Simulation summary

1. clean Ru(0001) surface, Cl atom (bonded to Al, and to Ru of the surface) of intact adsorbed AlMe2Cl, θ = 0.99 nm⁻²: r²SCAN ΔSCF on r²SCAN+rVV10 geometries (remark: its lab check passed, but had no case like this; at best metastable, as a reacted form is lower) binding energy Eb of the chlorine 2p3/2 level with respect to the Fermi energy after calibration to one experimental line 198.98 eV
2. α-cristobalite SiO2(101) with 4.9 single silanols per nm², Cl atom (in Cl2MoO; bonded to Mo; accepting an H bond from O) of the adsorbed product of the step O-MoOCl3* + H → O-MoOCl2* + HCl (earlier: MoOCl4 binds at O-H and loses Cl as HCl), coverage 0.61 per nm²: PBEsol ΔSCF on r²SCAN+rVV10 geometries (remark: its lab check passed, but had no case like this; the product may have lower forms) Cl 2p3/2 XPS binding energy referred to the vacuum level of the surface before adsorption and calibrated to a single measured peak 204.69 eV